DFT results

the reaction AlH(acac)* → Al(acac)* + H* on Co(0001) (acac: acetylacetonate) was studied in optB88-vdW//rev-vdW-DF2 (remark: the same calculation in rev-vdW-DF2 missed its lab check), where its activation barrier relative to the adsorbed reactant equals 0.07 eV.
Within transition-state theory on ωB97M-V//r2SCAN+rVV10, the reaction Ru(tmm)(CO)3 → Ru(tmm)(CO)2* + CO (Ru(tmm)(CO)3 = tricarbonyl(trimethylenemethane)ruthenium) at a full inhibitor layer of trimethoxy(phenyl)silane (bound by SiPh(OMe)3 + H* → SiC8H11O2* + CH4O; 2.1 per nm²) on amorphous SiO2 with 4.1 OH per nm² (1.45 nm² cell, gas at 10 Pa) (remark: not checked against measurements; one patch of a glass that a learned potential made; the slab has a lower form; with estimated vibrations) is found to have a common logarithm of the forward reaction rate coefficient (per second, from the adsorbed state) at 250 °C of -8.5.